We ran r2SCAN meta-GGA on ordered Hf0.25Zr0.5Ti0.25N (C2/m) (+1% uniaxial strain along [001]) and found that its unit cell dimension a is 10.52 Å, its b-axis lattice constant is 3.168 Å, its cell parameter along the c axis is 5.558 Å, its ρ is 8.466 g/cm3, its mean NN distance is 2.219 Å and its shortest Hf nearest-neighbour distance is 2.217 Å.

We ran PBE0 on Sr2SnTiO6 (P4/mmm) and found that its calculated electronic band gap is 4.01 eV.

We ran DFT (PBE) on ordered CdS0.5Se0.5 (R3m) and found that its calculated electronic band gap is 0.71 eV.

We ran PET-OMat-S (machine-learned potential) on a sheet of PbO (+2% uniaxial strain along a shortest lattice vector) and found that its ΔE vs. the undeformed cell is 0.521 meV/atom and its 2D uniaxial stress σ (positive in tension) is 0.141 N/m.